formula  case  method  remark  electric quadrupole interaction constant C_Q(⁶⁷Zn) [MHz]
amorphous InGaZnO4 generated with a cooling rate of 3 K/ps  Zn atom (bonded to 4 O; 2.32 Å from the defect) at interstitial H (charge +1; as a hydroxyl; nearest metals Zn at 2.3 Å, Ga at 2.4 Å, In at 2.5 Å, In at 2.8 Å and Zn at 3.0 Å)  LAK on r2SCAN geometries  such values missed their lab check; a learned potential made the glass; includes a lasting rearrangement of the glass; the sign means little, as η is near 1  24.1